First-principles data

crystal	system	method	ΔE_vac (adsorbate-covered minus adsorbate-free surface) [eV]
α-cristobalite SiO₂(101) surface with 4.9 single silanol groups per nm²	intact adsorbed NEt3, surface concentration Γ = 0.61 nm⁻²	r2SCAN on r2SCAN+rVV10 geometries	-0.63